[LAK] cubic CaZrO3: effective mass of electrons = 0.55 m0
[DFT (PBE)] SnBiSbTe4, free-standing 2D crystal, -3% biaxial strain in its plane: effective mass of electrons = 0.11 m0
[DFT (PBE)] Pb2TeSe5 (space group C2/c) (remark: doubtful: the gap is so narrow that the bands may be inverted): effective mass of electrons = 0.20 m0
[DFT (PBEsol)] β-Ge3N4, +3% biaxial strain in the (0001) plane: effective mass of electrons = 0.21 m0